Q: What does HSE06 give for As migration by the interstitial mechanism in Si (diamond-cubic, charge -1)?
A: The three-dimensional diffusion barrier is 0.66 eV.